DFT results

Ag2TeS3 [Cc, no. 9], (11-2) surface plane | r²SCAN+rVV10 | γ_surf 0.44 J m-2
MgCoOS [P63mc], (11-20) surface | r²SCAN+rVV10 | γ_surf 0.90 J m-2
nickel(II) selenate [Cmcm, no. 63], (112) surface plane | r²SCAN+U+rVV10 | γ_surf 0.79 J m-2
V-phase Sc2AlSi2, (110) surface plane | r2SCAN | γ_surf 1.46 J m-2
Ti2CuN [P6_3/mmc, no. 194], (10-10) surface plane | r2SCAN | γ_surf 1.80 J m-2
fluorite-type CoSi2 [Fm-3m], (111) surface, no spin | r2SCAN | γ_surf 1.67 J m-2
TcCd11As24 [C222, no. 21], (111) surface plane | r²SCAN+rVV10 (remark: perhaps lowered by a distortion) | γ_surf 0.66 J m-2
Sc3Cu4Ga4 [Immm, no. 71], (001) surface plane | r2SCAN | γ_surf 1.45 J m-2
HfRh3C [Pm-3m], (111) surface | r²SCAN+rVV10 | γ_surf 1.43 J m-2
Ba17PbCr12S36 [C2, no. 5], (20-1) surface plane | r2SCAN (remark: may be polar) | γ_surf 0.68 J m-2
CdZnTe2 [I-42d, no. 122], (110) surface plane | r2SCAN | γ_surf 0.29 J m-2
Hf2Ni3Rh3 [Pmmm, no. 47], (001) surface plane | r2SCAN | γ_surf 2.57 J m-2
Cu15Zn4In [P4/mmm], (001) surface | r2SCAN | γ_surf 1.21 J m-2
Li2Sr2Nb3O10 [I4/mmm, no. 139], (103) surface plane | r2SCAN | γ_surf 1.18 J m-2
Zr3N [R-3c, no. 167], (01-12) surface plane | r2SCAN | γ_surf 1.95 J m-2
CsVOF4 [Pnma], (112) surface | r2SCAN | γ_surf 0.14 J m-2
LiTi4N4 [I4/m, no. 87], (310) surface plane | r2SCAN | γ_surf 1.45 J m-2
GdFeNi4 [Cmmm, no. 65], (131) surface plane | r2SCAN | γ_surf 2.03 J m-2
Y3Si2 [P4/mbm, no. 127], (110) surface plane | r2SCAN | γ_surf 1.36 J m-2
BaSrGdNbO6 [P2_1, no. 4], (112) surface plane | r²SCAN+rVV10 | γ_surf 1.31 J m-2
AgGaTeS [Cc, no. 9], (11-1) surface plane | r²SCAN+rVV10 | γ_surf 0.48 J m-2
Ti4VGe3 [P-31m, no. 162], (10-10) surface plane | r2SCAN | γ_surf 2.00 J m-2
A15 W3Si [Pm-3n], (310) surface | r2SCAN | γ_surf 2.99 J m-2
Sc3C2 [R-3m, no. 166], (0001) surface plane | r²SCAN+rVV10 | γ_surf 0.77 J m-2